Simulation summary

r2SCAN run on Bi1 N4 O4 Ta3 in Cm finished: average distance from the Bi site to its 6 nearest neighbors = 2.202 Å
PBEsol run on bismuth indate in C2/m finished: average distance from the Bi site to its 6 nearest neighbors = 2.422 Å
PBE+D3(BJ) run on As2 Bi1 Cl2 V1 in Pm finished: average distance from the Bi site to its 6 nearest neighbors = 3.025 Å